Sr3SeO6 [R-3]; DFT (r2SCAN); density of states effective mass for electrons 0.65 m₀; effective density of states in the conduction band at 300 K 1.3e+19 per cm³; gap to the next-higher conduction band 2.25 eV; mh* 4.2 m₀; hole density-of-states effective mass 11 m₀; VB effective density of states at 300 K 8.6e+20 per cm³
Ag2AuMg3 [P-3m1]; DFT (r2SCAN); CIE 1976 lightness 91; redness (a*) -4; b* -3; CIE 1976 a,b chroma 5